{"formula": "amorphous Ga-Zn oxide (Ga:Zn = 1:1)", "case": "36 Ga atoms, defect-free, quenched sample 5", "xc": "r2SCAN meta-GGA", "remark": "not checked against measurements; a learned potential made the glass", "rms deviation of per-atom initial-state Ga 1s shifts from their mean [eV]": 0.25, "most negative initial-state Ga 1s XPS chemical shift from the mean binding energy [eV]": -0.45, "ΔBE_max(Ga 1s) (initial-state approximation, referenced to the site average) [eV]": 0.43}